With PBE+D3, we obtain for Mg₄SnSiO₈ (F4̄3m) an energy of mixing from Mg2SiO4 and Mg2SnO4 in the Fd-3m structure of 32.05 meV/atom.